{"formula": "K2HfAs2O6", "sg": "R-3m, No. 166", "xc": "G₀W₀@r2SCAN, before the exciton", "calculated G0W0 band gap without excitonic effects [eV]": 5.91}
{"formula": "SrHfSeS2", "sg": "Pnma", "xc": "G₀W₀@r2SCAN, before the exciton", "calculated G0W0 band gap without excitonic effects [eV]": 1.56}
{"formula": "KGeBrCl2", "sg": "Pnma", "xc": "G₀W₀@r2SCAN, before the exciton", "calculated G0W0 band gap without excitonic effects [eV]": 5.21}
{"formula": "Cd(OH)Br", "sg": "R3m, No. 160", "xc": "G₀W₀@r2SCAN, before the exciton", "calculated G0W0 band gap without excitonic effects [eV]": 3.78}
{"formula": "RbCaF3", "sg": "Pm-3m, No. 221", "xc": "G₀W₀@r2SCAN, before the exciton", "calculated G0W0 band gap without excitonic effects [eV]": 11.12}
{"formula": "MgBe2P2", "sg": "P-3m1, No. 164", "xc": "G₀W₀@r2SCAN, before the exciton", "calculated G0W0 band gap without excitonic effects [eV]": 1.69}
{"formula": "KBa2AgO4", "sg": "I4/mmm, No. 139", "xc": "G₀W₀@r2SCAN, before the exciton", "calculated G0W0 band gap without excitonic effects [eV]": 3.75}
{"formula": "RbSeO2F", "sg": "P21/m", "xc": "G₀W₀@r2SCAN, before the exciton", "calculated G0W0 band gap without excitonic effects [eV]": 7.01}